First-principles data

r²SCAN predicts that ZrTiSbP in P-3m1 has a Zr 4d orbital occupancy per atom of 3.2, a mean energy of the filled zirconium 4d states measured from the Fermi level of -2.81 eV, a Ti 3d orbital occupancy per atom of 3.0, a mean energy of the filled titanium 3d states measured from the Fermi level of -2.16 eV, a Sb 5s orbital occupancy per atom of 1.6 and a mean energy of the filled antimony 5s states measured from the Fermi level of -9.68 eV.
r2SCAN+U predicts that ZnCrP2O7 in P2_1/c has an O 2p orbital occupancy per atom of 4.9 and a normalized first moment of the occupied O 2p projected density of states about the VBM of -5.66 eV.
r2SCAN+rVV10 gives C22H36CdN6O10S4 in P-1 a N 2p orbital occupancy per atom of 2.7, a normalized first moment of the occupied N 2p projected density of states about the VBM of -6.44 eV, a H 1s orbital occupancy per atom of 0.7, a normalized first moment of the occupied H 1s projected density of states about the VBM of -5.61 eV, a Cd 4d orbital occupancy per atom of 10 and a normalized first moment of the occupied Cd 4d projected density of states about the VBM of -7.10 eV.
r2SCAN+U gives InPu2Br6 in P-31m an In 5s orbital occupancy per atom of 1.9, a normalized first moment of the occupied In 5s projected density of states about the VBM of -4.35 eV, an In 5p orbital occupancy per atom of 0.7, a Pu 6d orbital occupancy per atom of 1.6, a Pu 5f orbital occupancy per atom of 5.6 and a normalized first moment of the occupied Pu 5f projected density of states about the VBM of -1.31 eV.
r2SCAN+rVV10 predicts that Cs6Au2BrCl3 in C2/m has a Cl 3p orbital occupancy per atom of 5.8 and a normalized first moment of the occupied Cl 3p projected density of states about the VBM of -1.79 eV.
r²SCAN predicts that YHf3Zr2N6 in C2/m has an Y 4d orbital occupancy per atom of 1.7, a mean energy of the filled yttrium 4d states measured from the Fermi level of -4.45 eV, a Hf 5d orbital occupancy per atom of 2.2, a mean energy of the filled hafnium 5d states measured from the Fermi level of -4.90 eV, a Zr 4d orbital occupancy per atom of 2.6 and a mean energy of the filled zirconium 4d states measured from the Fermi level of -3.80 eV.
r2SCAN+rVV10 predicts that KAuCl3 in P21/c has a K 3p orbital occupancy per atom of 6.0, a normalized first moment of the occupied K 3p projected density of states about the VBM of -12.45 eV, an Au 5d orbital occupancy per atom of 9.3, a normalized first moment of the occupied Au 5d projected density of states about the VBM of -3.23 eV, a Cl 3p orbital occupancy per atom of 5.5 and a normalized first moment of the occupied Cl 3p projected density of states about the VBM of -2.74 eV.
r²SCAN predicts that La2GaSn2 in C2/m has a Ga 4p orbital occupancy per atom of 2.1, a mean energy of the filled gallium 4p states measured from the Fermi level of -2.85 eV, a Sn 5s orbital occupancy per atom of 1.3, a mean energy of the filled tin 5s states measured from the Fermi level of -7.39 eV, a Sn 5p orbital occupancy per atom of 2.8 and a mean energy of the filled tin 5p states measured from the Fermi level of -2.19 eV.
r2SCAN+rVV10 predicts that stibioclaudetite (SbAsO3) in P21/c has a Sb 5s orbital occupancy per atom of 1.6, a normalized first moment of the occupied Sb 5s projected density of states about the VBM of -5.73 eV, a Sb 5p orbital occupancy per atom of 1.5, a normalized first moment of the occupied Sb 5p projected density of states about the VBM of -3.31 eV, an As 4s orbital occupancy per atom of 1.3 and a normalized first moment of the occupied As 4s projected density of states about the VBM of -6.84 eV.
r²SCAN gives ZrNbAlC in P6_3mc a C 2p orbital occupancy per atom of 3.2 and a mean energy of the filled carbon 2p states measured from the Fermi level of -3.89 eV.
r²SCAN gives CsBiO3 in R-3 a Cs 5p orbital occupancy per atom of 5.9, a normalized first moment of the occupied Cs 5p projected density of states about the VBM of -6.09 eV, a Bi 6s orbital occupancy per atom of 1.0, a normalized first moment of the occupied Bi 6s projected density of states about the VBM of -8.18 eV, a Bi 6p orbital occupancy per atom of 1.1 and a normalized first moment of the occupied Bi 6p projected density of states about the VBM of -3.09 eV.
r2SCAN+rVV10 predicts that C15H14N4O6 in P-1 has a C 2p orbital occupancy per atom of 2.6, a normalized first moment of the occupied C 2p projected density of states about the VBM of -5.42 eV, a H 1s orbital occupancy per atom of 0.6, a normalized first moment of the occupied H 1s projected density of states about the VBM of -5.89 eV, an O 2p orbital occupancy per atom of 4.3 and a normalized first moment of the occupied O 2p projected density of states about the VBM of -4.36 eV.
r2SCAN+rVV10 gives PdGeTe4 in Cmc2_1 a Pd 4d orbital occupancy per atom of 9.1, a mean energy of the filled palladium 4d states measured from the Fermi level of -4.10 eV, a Ge 4s orbital occupancy per atom of 1.6, a mean energy of the filled germanium 4s states measured from the Fermi level of -9.00 eV, a Ge 4p orbital occupancy per atom of 2.4 and a Te 5s orbital occupancy per atom of 1.9.
r²SCAN gives Y2Co2NiB6 in Cmmm a B 2p orbital occupancy per atom of 2.6 and a mean energy of the filled boron 2p states measured from the Fermi level of -3.99 eV.
r2SCAN+rVV10 gives Cs2Rb2Sb2O5 in Cm a Cs 5p orbital occupancy per atom of 5.9, a normalized first moment of the occupied Cs 5p projected density of states about the VBM of -7.45 eV, a Rb 4p orbital occupancy per atom of 6.0, a normalized first moment of the occupied Rb 4p projected density of states about the VBM of -10.08 eV, a Sb 5s orbital occupancy per atom of 1.3 and a normalized first moment of the occupied Sb 5s projected density of states about the VBM of -6.26 eV.
r²SCAN predicts that SrYAg in I4mm has an Y 4d orbital occupancy per atom of 2.2, a mean energy of the filled yttrium 4d states measured from the Fermi level of -1.17 eV, an Ag 4d orbital occupancy per atom of 9.8 and a mean energy of the filled silver 4d states measured from the Fermi level of -5.12 eV.